Task: estimate the DFT (PBE) result for a sheet of Tl2AlGaSe2Te2 (remark: doubtful).
Answer: CBM depth below vacuum 4.61 eV